TASK on r²SCAN+rVV10 geometries gives a shorted capacitor of polar (Pca21) Hf0.5Zr0.5O2 (001) between Ti-ended TiN(111) electrodes (8 cation planes thick, ordered alloy, rock-salt TiN strained to fit the film, abrupt single-domain model, polarization counted from cubic fluorite, with 1/2 O removed for each outermost cation at its top interface, polarized toward the top interface) (remark: not checked against measurements; the film became distorted at an interface) an out-of-plane electric field in the film (negative when opposite to the polarization) of -3.3 MV/cm.

LAK ΔSCF on r²SCAN geometries predicts that an O atom (neighbours Zn at 1.91 Å (which has 4 O), Zn at 1.92 Å (4 O), Zn at 1.99 Å (4 O), Zn at 2.05 Å (4 O); 3.51 Å from the defect) at an O vacancy holding one H (charge +1; as H on metal; the missing O was bonded to 1 Ga and 3 Zn; nearest metals Ga at 1.8 Å, Zn at 2.0 Å, Zn at 2.3 Å, Zn at 3.1 Å and Ga at 3.4 Å) in amorphous Ga-Zn oxide (Ga:Zn = 1:2) (remark: not checked against measurements; a learned potential made the glass; includes a lasting rearrangement of the glass; without the cell's charged background, about 0.2 eV higher per unit of positive charge) has an O 1s core-level binding energy shift relative to the O average in the defect-free film of -0.02 eV.

r²SCAN gives substitutional Si on an Hf site near the amorphous HfO2/amorphous InGaZnO4 interface (2.6 Å from interface 1 on the amorphous HfO2 side) (remark: one site in one model; includes a wider rearrangement of the stack; involves a charge at which the stack's own anions bond to each other; the same calculation in HSE06 missed its lab check) an Et − Ev (+2/0), a-InGaZnO4 of 0.82 eV.

r²SCAN+rVV10 gives a surface Ti atom (bonded to 7 Si, and to O of the adsorbate; 0.1 Å below the adsorbate-free surface's top heavy atom; one of 2 alike) beside reacted SO2 (split into 2 × O (on Si and Ti) and S (on Si and Ti)) on bare C54-TiSi2(001) (coverage 0.64 per nm²) (remark: the thin slab distorts; the surface is metastable, as it has a lower form; other products may be lower) a minimum Ti–Si bond length of 2.53 angstrom, a length of the longest titanium–silicon bond of 2.80 angstrom and an interatomic distance of the Ti-O bond (substrate to adsorbate) of 2.16 angstrom.

RPBE predicts that an individual Ta atom on the (100) surface of Al (remark: the same calculation in r2SCAN+rVV10 missed its lab check on metal adatoms; the adatom is metastable, as it's lower once it enters or rearranges the surface) has a ΔE_ads from the free atom (negative = exothermic) of -4.956 eV.

HISS predicts that an Ag-on-Ti substitution in tetragonal strontium titanium trioxide in I4/mcm, No. 140 (overall spin moment 0 μB when the defect charge is +1, 1 μB when it is 0) (remark: the same atoms are lower as another defect; one charge is never the lowest (negative U); depends on the cell's size; may include a distortion of the host itself; such values missed their lab check) has a reorganisation energy λ for q = +1, starting at the q = 0 equilibrium geometry of 1.14 eV, a Huang–Rhys factor on the q = +1 potential energy surface, starting from the q = 0 structure of 23, an effective phonon frequency ħΩ for charge state +1 in the +1/0 configuration coordinate diagram of 43 meV, a reorganisation energy λ for q = 0, starting at the q = +1 equilibrium geometry of 1.28 eV, a Huang–Rhys factor on the q = 0 potential energy surface, starting from the q = +1 structure of 25 and an effective phonon frequency ħΩ for charge state 0 in the +1/0 configuration coordinate diagram of 46 meV.

G0W0@ωB97X-D3(BJ)//ωB97X-D3(BJ) gives gaseous IrOF4 (name: tetrafluorooxoiridium) (remark: not checked against measurements) a binding energy of occupied level 1 counted down from the HOMO, degenerate levels counted once of 11.9 eV, a binding energy of occupied level 2 counted down from the HOMO, degenerate levels counted once of 12.2 eV, a binding energy of occupied level 3 counted down from the HOMO, degenerate levels counted once of 12.4 eV, a binding energy of occupied level 4 counted down from the HOMO, degenerate levels counted once of 13.9 eV, a binding energy of occupied level 5 counted down from the HOMO, degenerate levels counted once of 14.8 eV and a binding energy of occupied level 6 counted down from the HOMO, degenerate levels counted once of 15.0 eV.

HSE06 on r²SCAN geometries predicts that an H atom (neighbours Ga at 1.70 Å (which has 4 O), Ga at 1.71 Å (2 O); nearest O at 2.37 and 2.58 Å) at an O vacancy holding one H (charge 0; as H on metal; the missing O was bonded to 3 Ga; nearest metals Ga at 1.9 Å, Ga at 2.2 Å, Ga at 2.3 Å, Ga at 3.0 Å and Ga at 3.5 Å) in glassy Ga2O3 (remark: not checked against measurements; a learned potential made the glass; this form is never the stable one in HSE06) has an isotropic part of the ¹H hyperfine tensor of 93 MHz, a ¹H A-tensor principal value (smallest by absolute value) of 88.0 MHz, a middle eigenvalue of the ¹H hyperfine matrix (ordered by magnitude) of 90.0 MHz and a ¹H hyperfine interaction along the principal axis of strongest coupling of 102 MHz.

transition-state theory on r²SCAN+rVV10 gives a lone Zr adatom at a square-microfaceted A step on Ag(111) (remark: this method missed its lab check on barriers; the adatom is metastable, as it's lower once it enters or rearranges the surface; functionals disagree on its spin; only a scale, as the barrier is under 3 kT) an on-terrace surface-diffusion hopping rate per path at 25 °C of 4.9e+11 s⁻¹, an on-terrace surface-diffusion hopping rate per path at 100 °C of 6.1e+11 s⁻¹, an on-terrace surface-diffusion hopping rate per path at 250 °C of 7.9e+11 s⁻¹ and an on-terrace surface-diffusion hopping rate per path at 400 °C of 9.2e+11 s⁻¹.

HSE06 on r²SCAN+rVV10 geometries predicts that antipolar orthorhombic (Pbca) ZrO2 with Sr on 3.12% of the cation sites and Mo on 3.12% of the cation sites (stress-free, one quasi-random Zr30SrMoO64 cell) (remark: not checked against measurements) has a calculated energy band gap (counting any defect levels) of 3.11 eV.

GGA-PBEsol predicts that diffusion of the interstitial N along the coincidence interface of NiAl(110) with Ta-terminated WC-type TaN(0001) (13:20 supercell match, relative rotation 16.1°, with the strain (1.5% and -0.6%) applied to TaN) (remark: the same calculation in r2SCAN missed its lab check; an idealized interface) has a segregation energy referenced to the identical defect in bulk NiAl (negative values favor segregation) of -2.79 eV.

rev-vdW-DF2 gives the dissociation of adsorbed CH3CHCHC into adsorbed CH2CHCHC and H on Pt(111) (remark: the barrier may be too low, as DFT didn't follow the whole path) a length of the breaking C-H bond in the transition state of 1.64 angstrom, a magnitude of the imaginary frequency at the transition state in the rigid-slab approximation of 362 cm-1, a net Bader charge of the adsorbate at the transition state of 0.02 e and a ZPVE correction to the forward barrier height of -0.15 eV.

CCSD(T)//ωB97X-D3(BJ) predicts that the gas-phase dissociative ionization e⁻ + BMe2(CH2SiMe3) → BMe2⁺ + CH2SiMe3 + 2 e⁻ (remark: not checked against measurements) has a thermodynamic threshold energy at 0 K of 10.58 eV.

PBEsol on HSE06 geometries gives the Sc-Ti pair (Sc_Hf–Ti_Hf) in m-hafnium(IV) oxide (q = 0, S = 1/2, approximately C1 symmetry) (remark: a lower, rearranged state exists) a total hafnium spin population of -0.04 electrons, a total oxygen spin population of 1.05 electrons, a total scandium spin population of -0.01 electrons and a total titanium spin population of 0.00 electrons.

r²SCAN gives a Ga atom (bonded to 5 O at 1.85 to 2.06 Å) in amorphous 1:4:1 indium-gallium-zinc oxide (quenched structure 7, no defects) (remark: such values missed their lab check; a learned potential made the glass) a ⁷¹Ga quadrupolar coupling constant C_Q of -15.5 MHz and an electric field gradient asymmetry parameter of 0.49.

RPBE//rev-vdW-DF2 gives Al(C2H5)2F on Al-terminated D0₂₃-ZrAl3(110) (remark: the same calculation in rev-vdW-DF2 missed its lab check on binding energies; some starts fell apart, so it may be short-lived) a harmonic Gibbs free energy of adsorption at 10 Pa and 200 °C of 0.71 eV, a harmonic Gibbs free energy of adsorption at 10 Pa and 300 °C of 1.00 eV and a harmonic Gibbs free energy of adsorption at 10 Pa and 400 °C of 1.29 eV.

PBE0-D3(BJ)/SMD//B3LYP-D4 gives the aqueous cleavage of the Ge-Si bond of GeH2-Si on an edge of a ten-atom cage cut from silicon and capped with H, as on a (100) face, with Si elsewhere (a cluster model of SiGe) by water (3 further explicit waters, in pure water, direct path with no adduct) (remark: this method missed its lab check; rough, as its top isn't a saddle; ωB97M-V's barriers for Ge and SiGe are far above those from measured etch rates) an effective activation Gibbs energy at 25 °C (maximum rise above the lowest preceding minimum, reactants included) of 177.4 kJ mol⁻¹ and a log10 of the reaction rate per bond in 1/s from the Eyring equation for pure water at 25 °C of -18.3.

HSE gives Nb on Zr's site next to interstitial O in monoclinic ZrO2 in P21/c (in its lowest form at each charge) (remark: the supercell may bias an open shell's anisotropy; not checked against measurements) a change in charged-state formation energy at EF = VBM, q = -2, hydrostatic ΔV/V = -1.5% of 8 meV, a change in charged-state formation energy at EF = VBM, q = -2, hydrostatic ΔV/V = +1.5% of 33 meV, a formation enthalpy change of the defect in charge state -2 with -2% equibiaxial strain in the (001) plane, Fermi energy at the valence-band edge of 67 meV, a formation enthalpy change of the defect in charge state -2 with +2% equibiaxial strain in the (001) plane, Fermi energy at the valence-band edge of 73 meV, a change in defect formation energy at -1% strain under uniaxial stress along [100], charge state -2, Fermi level at the VBM of -15 meV and a change in defect formation energy at +1% strain under uniaxial stress along [100], charge state -2, Fermi level at the VBM of 28 meV.

RPBE on rescaled r²SCAN geometries gives an isolated 0.65 nm thick (11-20) slab of MoP (molybdenum monophosphide) in P-6m2, No. 187 (slab of 4 atomic layers, ordered O adlayer (5.6 atoms/nm²) on the top surface, 300 K, transport along [0001]) (remark: not checked against measurements; a lower magnetic state may have been missed; functionals differ widely on its moments; very sensitive to the Fermi level) a width-normalized ballistic conductance of 3.57 G₀/nm, a G_ballistic/A of 0.424 ×10¹⁵ S/m², a (G_bal/A)/(G_bal/A)_bulk of 0.576, a (σ/τ)/(σ/τ)_bulk at equal constant τ of 0.351, a relative contribution of the majority spin channel to the total ballistic conductance of 39 % and a ballistic conductance normalised by that of the bare film for the same transport direction of 0.652.

r²SCAN predicts that non-polar orthorhombic (Pbcn) Hf0.5Zr0.5O2 with Zn on 6.25% of the cation sites and W on 6.25% of the cation sites (stress-free, one quasi-random Hf14Zr14Zn2W2O64 cell) (remark: not checked against measurements) has an energy relative to the polar orthorhombic Pca2_1 phase of 18.3 meV per formula unit.

transition-state theory on RPBE//r²SCAN+rVV10 predicts that the ligand transfer O* + CCl4 → O-CCl3* + Cl*, which hands Cl to a top Ni atom (originally bonded to 5 O) on bare NiO(100) surface (surface unit cell of 1.38 nm²) (remark: not checked against measurements; a spin crossing wasn't calculated; its electronic state is in doubt; other bonds change too) has a log10(rate/s⁻¹) per free site, from the gas at 1 Torr and 150 °C of -16.6, a log10(rate/s⁻¹) per free site, from the gas at 1 Torr and 250 °C of -12.9 and a log10(rate/s⁻¹) per free site, from the gas at 1 Torr and 350 °C of -10.4.

r²SCAN gives the Mg-O pair (Mg_C–O_C) in diamond (carbon) (energetically preferred configuration in each charge state) (remark: the spin is unsure) a (0/-) defect level above the top of the valence band of 1.78 eV, a pressure dependence of the (0/-1) level above EV, d(ET − EV)/dP of 2 meV/GPa and a pressure derivative of the (0/-1) level depth below the conduction-band minimum of 3 meV/GPa.

BEEF-vdW on rev-vdW-DF2 geometries gives an ordered monolayer of the phosphonic acid C18H39O3P (R-PO(OH)2 → RPO3* + H2, R = octadecyl) on Co(0001) (clean surface) (3.81 × 10¹⁴ molecules/cm², 1 per cell) (remark: this kind of calculation missed its lab check; such changes were mostly too negative) a coating-induced work function change of -0.58 eV.

HSE predicts that La on Hf's site next to a vacancy of O in HfZrO4 in Pc (polar orthorhombic phase, Hf and Zr in alternate (001) planes, charge -2, spin 1/2, on the O site with 2 Hf and 1 Zr at a mean 2.11 Å, about C1 symmetry, nucleus: Zr with 7 O at 2.00 to 2.29 Å, with the most spin) has a Voronoi spin population of the atom of 0.244 electrons, a s-orbital spin population in the atom's PAW sphere of 0.018 electrons, a PAW-sphere p spin population of the atom of 0.002 electrons, a d contribution to the site's PAW-sphere spin magnetisation of 0.156 electrons and a f-projected spin magnetization within the atom's PAW sphere of 0.001 electrons.

rev-vdW-DF2//r²SCAN+rVV10 gives the reaction O-H* + SiCl4 → O-SiCl3* + HCl (first ligand exchange) on a-InGaZnO4 (6.9 OH/nm²) (1.16 nm² surface cell) (remark: r2SCAN+rVV10 missed its lab check on barriers; a higher saddle may lie on the way; one patch of a glass that a learned potential made) a ΔE‡ relative to the adsorbed reactants of 0.62 eV, a transition-state energy relative to the separated reactants of -0.29 eV, a reverse barrier height measured from the adsorbed product state of 0.81 eV and an overall barrier Eb (biggest climb from any state to a downstream state, up to and including desorption) of 0.62 eV.

r²SCAN ΔSCF on r²SCAN+rVV10 geometries predicts that a surface O atom (bonded to O and 2 Zn; 2.2 Å below the adsorbate-free surface's top heavy atom; one of 2 alike) beside reacted F2 (split into 2 × F (on Zn)) on fluorinated ZnO(10-10) surface of wurtzite, 11.9 F per nm² (adsorption density 0.75 nm⁻²) (remark: its lab check passed, but had no case like this; the surface is metastable, as it has a lower form; other products may be lower) has an O 1s BE shift from the substrate line (initial-state part only) of 0.86 eV.

DD-PBE0 on HSE06 geometries predicts that the Hf-H pair (Hf_Al–H_i) in wurtzite aluminium nitride (charge +1, spin 1/2, about Cs symmetry, nucleus: N with 4 Al at 1.89 to 1.90 Å, 2.29 Å from the atom with the most spin) (remark: this charge is never the stable one) has an isotropic part of the nitrogen-14 hyperfine tensor of 8.20 MHz, an axial part b of the ¹⁴N hyperfine interaction (A∥ = a_iso + 2b) of 3.60 MHz, an e²Qq/h (¹⁴N) of -0.10 MHz and a Voronoi spin population of the atom of 0.065 electrons.

r²SCAN on HSE06 geometries gives Cr on Ge's site in diamond-cubic Ge in Fd-3m (at the measured lattice, charge -1, spin 3/2, about C3v symmetry, nucleus: Ge with 4 Ge at 2.45 to 2.46 Å, 6.17 Å from the atom with the most spin, mean of 6 alike) (remark: may be spin-contaminated; sensitive to the k-mesh) a Voronoi spin population of the atom of -0.015 electrons.

LAK on r²SCAN geometries predicts that an O atom (bonded to 2 In and 1 Ga; 3.24 Å from the defect) at interstitial H (charge -1; as a hydroxyl; nearest metals Zn at 2.7 Å, Ga at 2.7 Å, Ga at 2.9 Å, In at 2.9 Å and Ga at 3.2 Å) in amorphous 1:3:2 indium-gallium-zinc oxide (remark: such values missed their lab check; a learned potential made the glass; metals trap two of the electrons, and in HSE06 such forms are almost never as stable as charge +1) has a ¹⁷O C_Q of 5.12 MHz.

HSE06 on r²SCAN geometries gives a Zn atom (bonded to 4 O at 1.94 to 2.03 Å) in amorphous 1:3:6 indium-gallium-zinc oxide (quenched structure 8, no defects) (remark: such values missed their lab check; a learned potential made the glass) a QCC C_Q for Zn-67 of 20.2 MHz.

r²SCAN + harmonic transition-state theory gives an N dangling bond (backed by three Ga) near the interface of Al2SiO5 on GaN(0001) (1.1 Å into the GaN from interface 2, the N face, (000-1), of GaN against Al2SiO5, total charge +1, reaction: among the atoms of N-H + H on an anion, a step that breaks N-H and O-H and forms N-H and O-H) (remark: one path at one site in one model; a more direct path may be much lower; only H's modes are counted; no tunnelling; not checked against measurements) a factor by which the reverse reaction is faster with hydrogen than with deuterium at 125 °C of 2.8 and a factor by which the reverse reaction is faster with hydrogen than with deuterium at 400 °C of 1.9.

ωB97X-D3(BJ) predicts that the gas-phase protolysis Cu(dmap)2 + CH3CH(CH3)OH → Cu(CH3CH(CH3)O)(dmap) + Hdmap (Hdmap: 1-dimethylamino-2-propanol, dmap: 1-dimethylamino-2-propoxide) has a new Cu–O bond length in the first product of 1.80 angstrom, a Mayer bond order of the new Cu-O bond in the first product of 0.90, a Hirshfeld charge of Cu in the first product of 0.60 e, a d(H–O) of the new bond in the second product of 0.97 angstrom and a Mayer bond order of the second product's new hydrogen–oxygen bond of 0.96.